Crystal  Space group  Case  lab value  Theory  Remark  Result
ScPt5P  P4/mmm, no. 123  -  -  PET-OMat-S (machine-learned potential)  -  formation energy -0.84 eV atom⁻¹
Na2Li2SnO4  C2/m, no. 12  uniaxial strain ∥ [100]: +1.5%  -  CAM-B3LYP  -  calculated minimum direct band gap 6.824 eV
CdZn5Te6  P3m1, no. 156  in the unit cell of MgZn5Te6  -  GGA-PBEsol  without LO-TO splitting  highest-frequency Γ mode without LO–TO splitting 200 cm^-1
Mn2PtGe  P4/mmm, no. 123  -  -  HSE03  -  net magnetic moment μ 2.14 μB per atom
Fe9ZnCd2  Cmmm, no. 65  -  -  HSE  doubtful: it includes the strain energy of another functional's geometry  formation energy 0.36 eV atom⁻¹
ZrSn3S6Se2  C2/m, no. 12  -  -  GGA-PBEsol  doubtful: the gap is so narrow that the bands may be inverted  average electron effective mass 0.41 m_0
ZrNiCuAl  P63mc, no. 186  -  -  GGA-PBEsol  -  mean atomic volume 14.6 Å³/atom
C2CuN2S2  P21/c, no. 14  -  C2CuN2S2 (P-1): density = 2.356 g/cm³  r2SCAN+D3(BJ)  -  volumetric mass density 2.446 g/cm³; mean distance to the closest neighbouring atom 1.398 Å; lattice constant a 5.361 Å; b lattice parameter 3.822 Å; lattice constant c 11.92 Å; cell angle beta (conventional cell) 92.72 degrees
B3N2P  I-4m2, no. 119  -  -  GAM  without LO-TO splitting  highest-frequency Γ mode without LO–TO splitting 1043 cm^-1
Nb4B2SnTe  P-6m2, no. 187  -  -  MACE-MPA-0 (machine-learned potential)  -  incompressibility 170 GPa
strontium nitride fluoride (Sr2NF)  R-3m, no. 166  -  -  r²SCAN  without LO-TO splitting  highest-frequency Γ mode without LO–TO splitting 432 cm^-1
YNi2In4  I4/mmm, no. 139  -  -  GGA-PBEsol  -  min. optical phonon freq. at Γ (imag. as negative) 24.98 cm^-1; phonon-limited electrical resistivity ρc at 300 K 67.66 uOhm cm; electron-phonon coupling strength λ 0.596; mean free path le of conduction electrons at 300 K 3.167 nm
YIr2B2C  I4/mmm, no. 139  -  -  PET-OMat-S (machine-learned potential)  -  mean atomic volume 12.7 Å³/atom
CuAl  Cmme  on the lattice of AgAl  unstrained CuAl (C2/m): band gap = 0 eV (metallic, no gap)  HSE  -  calculated band gap 0.00 eV
cesium hexafluoroosmate(V) (CsOsF6)  R-3, no. 148  uniaxial strain ∥ [1-100]: -1.5%  -  LDA  -  net magnetic moment μ 0.38 μB per atom
Sr2NiCuAs2  P-6m2  on the lattice of Sr2NiCuP2  -  HISS  -  DOS near EF (about ±0.2 eV) 0.165 states/eV per atom